| compound | system | method | remark | Al 2p3/2 CLS relative to the substrate component [eV] | initial-state contribution to the Al 2p3/2 core-level shift relative to the substrate peak [eV] | core-hole screening contribution to the Al 2p3/2 BE shift relative to the substrate signal [eV] |
|---|---|---|---|---|---|---|
| bare α-Al2O3(0001) | surface Al atom (bonded to 3 O, and to N of the adsorbate; 0.3 Å above the adsorbate-free surface's top heavy atom) beside intact adsorbed SiH2(NEt2)2, coverage 0.73 per nm² | r2SCAN ΔSCF on r2SCAN+rVV10 geometries | its lab check passed, but had no case like this; partly dissociated, with a bond stretched by over 18% | -0.88 | -1.08 | 0.20 |